{"compound": "hexagonal lanthanum gold germanide (LaAuGe)", "space_group": "P-6m2", "system": "substitutional As on the Ge site, substituted fraction x = 1/12", "method": "HSE06", "ΔE_sub [eV]": -0.8}
{"compound": "rhombohedral Ti3Co4Cu intermetallic", "space_group": "R-3m", "system": "substitutional Pt on the Co site (next to 6 Co, 3 Cu and 5 Ti), substituted fraction x = 1/16", "method": "PBEsol", "remark": "doubtful: the cells may be in different spin or electronic states, so their differences needn't come from the stated change", "ΔE_sub [eV]": -0.5}
{"compound": "trigonal HfPd3Te7Se", "space_group": "P3m1", "system": "substitutional Pb on the Pd site (site 3 of 3), substituted fraction x = 1/9", "method": "MACE-MPA-0 (machine-learned potential)", "remark": "doubtful: it includes the strain energy of another functional's geometry", "ΔE_sub [eV]": 1.0}
{"compound": "monoclinic tantalum sulfide (TaS4)", "space_group": "C2/c", "system": "substitutional Se on the S site (site 4 of 4), substituted fraction x = 1/32", "method": "MS1", "remark": "doubtful: it includes the strain energy of another functional's geometry", "ΔE_sub [eV]": 0.2}